At the rev-vdW-DF2 level, a PtSSe (Se-Pt-S from the bottom) on ZrS<sub>2</sub> bilayer midway between AbC AbC and AbC BcA stacking (stacking sequence read from the bottom up, capital letters denote anions, lattice-matched by strain) (remark: not checked against measurements) shows a dipole potential step (upper vacuum relative to lower vacuum) of -597.0 mV.
According to rev-vdW-DF2, a bilayer of GaSe-type GaInSe2 (Se-Ga-In-Se from the bottom) on SnSe2 midway between AbC AccA and AbC BaaB stacking (stacking sequence read from the bottom up, capital letters denote anions, lattice-matched by strain) (remark: not checked against measurements) has a dipole potential step (upper vacuum relative to lower vacuum) of -131.3 mV.
At the HSE06-D3(BJ) on r2SCAN+rVV10 geometries level, a 5-layer stack of MoSe<sub>2</sub> in AbA BcB CaC AbA CaC stacking (sites labeled bottom to top, uppercase for anions and lowercase for cations) (remark: not checked against measurements) shows a dipole potential step (upper vacuum relative to lower vacuum) of -95.9 mV and an out-of-plane 2D polarisation (positive upwards) of -0.849 pC/m.
At the HSE06-D3(BJ) on r2SCAN+rVV10 geometries level, a 4-layer stack of GaS in AbbA BaaB AccA CaaC stacking (sites lettered from the bottom, anions in capitals) (remark: not checked against measurements) shows a dipole potential step (upper vacuum relative to lower vacuum) of -6.9 mV and an out-of-plane 2D polarisation (positive upwards) of -0.061 pC/m.
At the optB86b-vdW level, a bilayer of H-WSTe (S-W-Te from the bottom) in AbA AbA stacking (sites labeled bottom to top, uppercase for anions and lowercase for cations) (remark: not checked against measurements; rough, as the gap is nearly or fully closed) shows a dipole potential step (upper vacuum relative to lower vacuum) of 2644.1 mV.
According to rev-vdW-DF2, a bilayer of GaSe-type GaInS2 (S-In-Ga-S from the bottom) on SnSe2 in AbC BccB stacking (stacking sequence read from the bottom up, capital letters denote anions, lattice-matched by strain) (remark: not checked against measurements) has a dipole potential step (upper vacuum relative to lower vacuum) of 264.5 mV, an interlayer shear mode frequency in the rigid-layer approximation of 14.0 cm^-1 and an interlayer breathing mode frequency in the rigid-layer approximation of 27.4 cm^-1.
According to optB86b-vdW, a bilayer of boron phosphide on WSSe (Se-W-S from the bottom) in AbA Ab stacking (stacking sequence read from the bottom up, capital letters denote anions, lattice-matched by strain) (remark: not checked against measurements) has a dipole potential step (upper vacuum relative to lower vacuum) of -654.7 mV.
According to optB86b-vdW, a two-layer ZrSSe on PtSe<sub>2</sub> heterostructure in the AbC BaC stacking, with S-Zr-Se sequence from the bottom in the top layer (stacking sequence read from the bottom up, capital letters denote anions, lattice-matched by strain) (remark: not checked against measurements) has a dipole potential step (upper vacuum relative to lower vacuum) of -23.3 mV, an interlayer shear mode frequency in the rigid-layer approximation of 14.8 cm^-1 and an interlayer breathing mode frequency in the rigid-layer approximation of 31.5 cm^-1.
According to optB86b-vdW, a parallel bilayer of CdI2-type ZnBr2 on ZrSe2 in AbC CaB stacking (stacking sequence read from the bottom up, capital letters denote anions, lattice-matched by strain) (remark: not checked against measurements) has a dipole potential step (upper vacuum relative to lower vacuum) of 139.2 mV.
At the HSE06-D3(BJ) on r2SCAN+rVV10 geometries level, a two-layer PtSSe on PtS<sub>2</sub> heterostructure in the AbC BaC stacking, with S-Pt-Se sequence from the bottom in the top layer (stacking sequence read from the bottom up, capital letters denote anions, lattice-matched by strain) (remark: not checked against measurements) shows a dipole potential step (upper vacuum relative to lower vacuum) of 656.4 mV.
According to HSE06-D3(BJ) on r2SCAN+rVV10 geometries, AbbA BaaB AccA CaaC-stacked 4-layer GaSe (sites labeled bottom to top, uppercase for anions and lowercase for cations) (remark: not checked against measurements) has a dipole potential step (upper vacuum relative to lower vacuum) of -15.8 mV and an out-of-plane 2D polarisation (positive upwards) of -0.140 pC/m.
At the rev-vdW-DF2 level, a 3-layer stack of α-In2Se3 (fourfold side down) in AbBcA CaAbC BcCaB stacking (sites lettered from the bottom, anions in capitals) (remark: not checked against measurements; rough, as the gap is nearly or fully closed) shows a dipole potential step (upper vacuum relative to lower vacuum) of -2312.2 mV and an out-of-plane 2D polarisation (positive upwards) of -20.473 pC/m.
According to HSE06-D3(BJ) on r2SCAN+rVV10 geometries, a two-layer SnSSe on HfSe<sub>2</sub> heterostructure in the AbC BaC stacking, with S-Sn-Se sequence from the bottom in the top layer (stacking sequence read from the bottom up, capital letters denote anions, lattice-matched by strain) (remark: not checked against measurements) has a dipole potential step (upper vacuum relative to lower vacuum) of 234.1 mV.
According to HSE06-D3(BJ) on r2SCAN+rVV10 geometries, a bilayer of GaSe-type GaInTe2 (Te-Ga-In-Te from the bottom) in AbbA AbbA stacking (sites labeled bottom to top, uppercase for anions and lowercase for cations) (remark: not checked against measurements) has a dipole potential step (upper vacuum relative to lower vacuum) of -201.1 mV.
According to optB86b-vdW, a ZrSSe (Se-Zr-S from the bottom) on SnSe<sub>2</sub> bilayer midway between AbC AbC and AbC BcA stacking (stacking sequence read from the bottom up, capital letters denote anions, lattice-matched by strain) (remark: not checked against measurements) has a dipole potential step (upper vacuum relative to lower vacuum) of 47.4 mV.
According to optB86b-vdW, a bilayer of α-In2Se3-type Al2Se3 (fourfold side down) in AbBcA AcCbA stacking (sites labeled bottom to top, uppercase for anions and lowercase for cations) (remark: not checked against measurements; rough, as the gap is nearly or fully closed) has a dipole potential step (upper vacuum relative to lower vacuum) of -3317.6 mV.
At the rev-vdW-DF2 level, a bilayer of GaSe-type Ga2SSe (S-Ga-Ga-Se from the bottom) on HfS2 in AbC BccB stacking (sites lettered from the bottom, anions in capitals, strained to a common lattice) (remark: not checked against measurements) shows a dipole potential step (upper vacuum relative to lower vacuum) of 255.1 mV, an interlayer shear mode frequency in the rigid-layer approximation of 12.0 cm^-1 and an interlayer breathing mode frequency in the rigid-layer approximation of 29.1 cm^-1.
According to HSE06-D3(BJ) on r2SCAN+rVV10 geometries, an antiparallel bilayer of MgBr2 on ZrSe2 in AbC CbA stacking (sites lettered from the bottom, anions in capitals, strained to a common lattice) (remark: not checked against measurements) has a dipole potential step (upper vacuum relative to lower vacuum) of 80.2 mV.
At the optB86b-vdW level, a CdI<sub>2</sub>-type ZnBr<sub>2</sub> layer stacked antiparallel on HfSe<sub>2</sub> in the AbC BaC configuration (stacking sequence read from the bottom up, capital letters denote anions, lattice-matched by strain) (remark: not checked against measurements) shows a dipole potential step (upper vacuum relative to lower vacuum) of 51.3 mV, an interlayer shear mode frequency in the rigid-layer approximation of 11.5 cm^-1 and an interlayer breathing mode frequency in the rigid-layer approximation of 27.6 cm^-1.
At the optB86b-vdW level, a bilayer of ZrSSe (S-Zr-Se from the bottom) on GaSe midway between AbbA BcA and AbbA CaB stacking (stacking sequence read from the bottom up, capital letters denote anions, lattice-matched by strain) (remark: not checked against measurements) shows a dipole potential step (upper vacuum relative to lower vacuum) of -95.8 mV.
According to HSE06-D3(BJ) on r2SCAN+rVV10 geometries, a bilayer of GaSe-type Ga2SeTe (Te-Ga-Ga-Se from the bottom) on SnSe2 in AbC BccB stacking (stacking sequence read from the bottom up, capital letters denote anions, lattice-matched by strain) (remark: not checked against measurements) has a dipole potential step (upper vacuum relative to lower vacuum) of -211.0 mV.
According to HSE06-D3(BJ) on r2SCAN+rVV10 geometries, a bilayer of GaSe-type GaInS2 (S-In-Ga-S from the bottom) on SnS2 in AbC BaaB stacking (stacking sequence read from the bottom up, capital letters denote anions, lattice-matched by strain) (remark: not checked against measurements) has a dipole potential step (upper vacuum relative to lower vacuum) of 444.9 mV.
At the optB86b-vdW level, a parallel bilayer of GaSe-type AlSe on SnS2 in AbC AbbA stacking (sites lettered from the bottom, anions in capitals, strained to a common lattice) (remark: not checked against measurements) shows a dipole potential step (upper vacuum relative to lower vacuum) of 154.8 mV, an interlayer shear mode frequency in the rigid-layer approximation of 18.2 cm^-1 and an interlayer breathing mode frequency in the rigid-layer approximation of 31.0 cm^-1.
At the optB86b-vdW level, ZnBr<sub>2</sub> (CdI<sub>2</sub> type) on PtSe<sub>2</sub> as a parallel bilayer in the laterally shifted AbC BcA stacking (stacking sequence read from the bottom up, capital letters denote anions, lattice-matched by strain) (remark: not checked against measurements) shows a dipole potential step (upper vacuum relative to lower vacuum) of 164.2 mV, an interlayer shear mode frequency in the rigid-layer approximation of 14.0 cm^-1 and an interlayer breathing mode frequency in the rigid-layer approximation of 27.2 cm^-1.